amorphous SiO2 with 4.1 OH per nm², reaction O-H* + HfCpCl3 → O-Hf(C5H5)Cl2* + HCl (HfCpCl3 = trichloro(cyclopentadienyl)hafnium), 1.45 nm² cell, gas at 10 Pa by transition-state theory on rev-vdW-DF2//r2SCAN+rVV10 (remark: this method missed its lab check on sticking probabilities; a lower path may exist; one patch of a glass that a learned potential made; the slab has a lower form) -> activation energy for reaction out of the adsorbed state from the Arrhenius equation at 250 °C 0.38 eV, base-10 logarithm of the unimolecular rate constant from the adsorbed state in s⁻¹ at 250 °C 9.0, log10(k_rev/s⁻¹) at 250 °C 7.8, log10 of the reactive sticking coefficient at 250 °C -3.1
a-Si₃N₄ surface bearing 4.3 NH₂ groups and 4.3 NH groups per nm², reaction N-H* + Ru(EtCp)(NC4H4) → N-Ru(EtCp)* + pyrrole (Ru(EtCp)(NC4H4) = (ethylcyclopentadienyl)(pyrrolyl)ruthenium) at a full inhibitor layer of acetic acid (bound by AcOH + NH2* → C2H3O2* + NH3; 4.3 per nm²), less one molecule per cell,, 1.16 nm² slab cell, gas phase at 10 Pa by transition-state theory on rev-vdW-DF2//r2SCAN+rVV10 (remark: not checked against measurements; its edge-sharing tetrahedra may be unusually reactive; one patch of a glass that a learned potential made; the slab has a lower form; with estimated vibrations) -> activation energy for reaction out of the adsorbed state from the Arrhenius equation at 250 °C 2.01 eV, base-10 logarithm of the unimolecular rate constant from the adsorbed state in s⁻¹ at 250 °C -7.2, log10(k_rev/s⁻¹) at 250 °C 13.0, Ea for desorption of the gaseous product (Arrhenius, 250 °C) 0.85 eV, lg(k_des/s⁻¹) for gaseous product desorption, T = 250 °C 10.5, log10 of the reactive sticking coefficient at 250 °C -20.0